Simulation summary

wurtzite aluminium nitride, tin incorporated on the aluminum sublattice, charge 0, spin 1/2, about Cs symmetry, nucleus: N with 3 Al at 1.85 to 1.88 Å and 1 Sn at 2.16 Å, 2.16 Å from the atom with the most spin, mean of 3 alike / r²SCAN on HSE06 geometries (remark: this charge is never the stable one; in a test radical the isotropic part was over 25% off the all-electron value) / isotropic ¹⁴N hfcc: 72.1 MHz / ¹⁴N anisotropic hyperfine constant b (A∥ = a + 2b): 7.35 MHz